Calculated properties

According to r²SCAN+rVV10, the band of the symmetric N-H stretch of NH2 bonded to Si (one mode per cell) at the reacting site after the step N-H* + SiMe3(NMe2) → N-SiMe3* + HNMe2 on 2×1-reconstructed (100) face of silicon with each row consisting of identically oriented NH2–Si–Si–H dimers (slab model with a cell area of 1.2 nm²) (remark: not checked against measurements; the product may have lower forms) has an infrared intensity (per cell, field normal to the surface) of 1.9 km/mol.
According to r²SCAN+rVV10//rev-vdW-DF2, CH3OH* → CH3O* + H* on acac-precovered Mo(321) (1.8 acac/nm²) (1.67 nm² cell, acac: acetylacetonate) (remark: the same calculation in rev-vdW-DF2 missed its lab check on clean surfaces' barriers; the layer has a lower arrangement that the search missed) has an activation barrier from the adsorbed reactant of 0.31 eV and a reverse activation barrier from the separately adsorbed products of 2.38 eV.